crystal	space group	case	theory	result
PbSb2O6-type calcium metaantimonate	-	temperature: 300	Boltzmann equation in r²SCAN	mean κ_lat at room temperature obtained by solving the phonon Boltzmann equation with r2SCAN force constants 13.15 W m⁻¹ K⁻¹; lattice thermal conductivity along the least conductive direction at room temperature (BTE, r2SCAN) 6.13 W m⁻¹ K⁻¹; κ_ph anisotropy ratio (max/min, 300 K, r2SCAN-BTE) 2.71; r2SCAN BTE mode-averaged phonon linewidth normalized by frequency at room temperature 0.90 %; Wigner coherence term as a fraction of the total lattice thermal conductivity at room temperature (r2SCAN, Boltzmann transport) 2.00 %
Rb3TlRe4Se10	R3	temperature: 300	Boltzmann equation in r²SCAN+rVV10	mean κ_lat at room temperature obtained by solving the phonon Boltzmann equation with r2SCAN force constants 0.32 W m⁻¹ K⁻¹; lattice thermal conductivity along the least conductive direction at room temperature (BTE, r2SCAN) 0.32 W m⁻¹ K⁻¹; κ_ph anisotropy ratio (max/min, 300 K, r2SCAN-BTE) 1.02; average frequency-normalised phonon broadening at room temperature from r2SCAN including dispersion interactions 3.6 %; off-diagonal share of the phonon thermal conductivity at room temperature (r2SCAN including dispersion interactions) 50 %
Li3La6ZnIn3Se16	R3c	temperature: 300	Boltzmann equation in r²SCAN	mean κ_lat at room temperature obtained by solving the phonon Boltzmann equation with r2SCAN force constants 0.98 W m⁻¹ K⁻¹; lattice thermal conductivity along the least conductive direction at room temperature (BTE, r2SCAN) 0.95 W m⁻¹ K⁻¹; κ_ph anisotropy ratio (max/min, 300 K, r2SCAN-BTE) 1.10; r2SCAN BTE mode-averaged phonon linewidth normalized by frequency at room temperature 2.20 %; Wigner coherence term as a fraction of the total lattice thermal conductivity at room temperature (r2SCAN, Boltzmann transport) 26.85 %
Th2Pa2O9	P-3m1	temperature: 300	Boltzmann equation in r²SCAN	mean κ_lat at room temperature obtained by solving the phonon Boltzmann equation with r2SCAN force constants 5.88 W m⁻¹ K⁻¹; lowest directional κ_L at room temperature (r2SCAN) 4.22 W m⁻¹ K⁻¹; lattice thermal conductivity anisotropy κ_max/κ_min at room temperature (r2SCAN) 1.6; mean phonon Γ/ω (r2SCAN, 300 K) 2.5 %; Wigner coherence term as a fraction of the total lattice thermal conductivity at room temperature (r2SCAN, Boltzmann transport) 10.85 %